1. ordered YCd0.5Mg0.25Zn0.25AsO (#121): r²SCAN+D3(BJ)-ATM hole mass (harmonic mean over directions) 0.409 m_e, highest zone-centre vibration of the computed cell 553.4 cm⁻¹, energy of mixing from Y2CdZnAs2O2 and Y2CdMgAs2O2 in the P-4m2 structure 2.173 meV/atom
2. Sc6Sb2As3Te (C2/m), neutral Sc-on-Sb antisite, 36-atom cell: r²SCAN density of states within about 0.4 eV of the Fermi level 0.449 states/eV per atom
3. GaNbO4 (gallium niobate) (#30), (010) surface plane, film 9.3 angstroms in thickness: LDA calculated smallest direct gap 3.229 eV
4. Al8P7As (Amm2), neutral P vacancy (site 2 of 5), 32-atom cell, from the pure elements: r²SCAN formation energy 4.69 eV
5. Cs2RbCrF6 (Fm-3m): r²SCAN+rVV10 volume 18.8 Å³/atom
6. kesterite ZnCu2GeTe4, Ir_Cu defect (site 2 of 2), 1 of 8 replaced: r²SCAN+D3(BJ) (remark: doubtful) substitution energy 1.60 eV
7. BaMnP2Se8 (P-3), (10-10) surface, 10.5 Å film: HSE06 calculated band gap 0.56 eV
8. Zr2Sr2Sb2OF2 (#139): SevenNet-0 (machine-learned potential) (remark: without LO-TO splitting) highest zone-center phonon 279 cm-1
9. Cu3Au-type Ir3Ta, In_Ir defect, 1 of 24 replaced: PBEsol density of states within about 0.4 eV of the Fermi level 0.386 states/eV per atom
10. ZrHf5Si3 (#38): PBEsol volume 18.6 Å³/atom
11. Ga5InSb6 (#156), V_Sb^0 defect (site 1 of 6), 36-atom cell, μi = μi(pure element): BLYP (remark: doubtful: it includes the strain energy of another functional's geometry) formation energy 1.59 eV
12. Al2BAs3, (010) surface slab, thickness t ≈ 11 Å (ordered-cell indices), Sb substitution at the outermost As sites: PBEsol density of states within about 0.2 eV of the Fermi level 0.186 states/eV per atom
13. Bi2Ag3K2Fr (#166): PET-MAD-S 1.6 (machine-learned potential) elastic constant C44 14.38 GPa, highest zone-centre vibration of the computed cell 170.4 cm⁻¹, Poisson's ratio (Hill average) 0.261, longitudinal speed of sound in a polycrystal 2.284 km/s, transverse speed of sound in a polycrystal 1.299 km/s, elastic Debye temperature 131.3 K
14. FeMn2B2 (#127): r²SCAN (remark: doubtful) bulk modulus 224 GPa
15. B11 TiAg (P4/nmm), Sn substituting for Ag, 1 in 16: r²SCAN lattice constant a 2.914 Å, lattice constant c 8.146 Å, mean distance from the doped site to its 12 nearest neighbours 2.956 Å, change in volume per atom 0.945 %
16. SiS2 (silicon disulfide) (#33), (110) surface plane, film 13.9 angstroms in thickness: GAM electron affinity 5.08 eV
17. VHf2TaC4 (R-3m), Nb substituting for Hf, 1 in 8: r²SCAN density of states within about 0.4 eV of the Fermi level 0.332 states/eV per atom
18. VMo2Se5Te (#8): BEEF-vdW (remark: doubtful: it includes the strain energy of another functional's geometry) formation energy -0.55 eV/atom
19. zinc-blende magnesium selenide, Cr_Mg defect, with 12.5% chromium: r²SCAN lattice constant a 5.934 Å, mean distance from the doped site to its 4 nearest neighbours 2.547 Å, change in volume per atom -0.642 %
20. Y4Ga2N, (001) film, about 15 Å thick (on the ordered crystal's own axes), with In for the outermost Y: HSE06 work function 3.39 eV
21. Al5NAs4 (#8): r²SCAN lattice constant a 12.68 Å, lattice constant b 3.842 Å, lattice constant c 9.387 Å
22. Cu5Pd7(100) (#12), film 10.8 angstroms in thickness: HSE06 (remark: doubtful: it includes the strain energy of another functional's geometry) surface energy 1.59 J/m2
23. La2AuGe (P4/mmm), (110) surface, 5.1 Å film: BLYP density of states within about 0.2 eV of the Fermi level 1.153 states/eV per atom
24. stannite HgCu2SiTe4, Mo_Hg defect, 1 of 4 replaced: PBEsol (remark: doubtful: the moment doesn't fit the electron count, so bands are partly filled on this k-mesh) net spin moment of the cell 1.79 μB, largest spin moment on one atom 1.099 μB
25. RuTa2 (#63), V_Ru^0 defect, 36-atom simulation cell, Ru-rich chemical potentials: PET-MAD-S 1.6 (machine-learned potential) formation energy 2.84 eV
26. AgAuIn3Ni (#139): r²SCAN volume 19.0 Å³/atom
27. ilmenite-type zinc metatitanate(10-11) (#148), film 8.4 angstroms in thickness: r²SCAN surface energy 1.27 J/m2
28. Zn8Pd4Y (#12), Y_Pd^0 defect, 26-site supercell: r²SCAN density of states within about 0.4 eV of the Fermi level 0.408 states/eV per atom
29. SrLaAuIn (F-43m), Ca substituting for La, 1 in 8: WC (remark: doubtful: it includes the strain energy of another functional's geometry) substitution energy 0.02 eV
30. Ni2Ta3(110) (#139), film 6.7 angstroms in thickness: HSEsol work function 4.59 eV
31. BiPd2Ca2(100) (#15), film 19.4 angstroms in thickness: r²SCAN mean distance to the nearest neighbour 2.800 Å, distance between the film's outermost nuclei 17.58 Å, shortest distance between two atoms 2.675 Å
32. Al3CuRu2 (#123), Al_Cu^0 defect, 24-site supercell: PBEsol density of states within about 0.4 eV of the Fermi level 0.365 states/eV per atom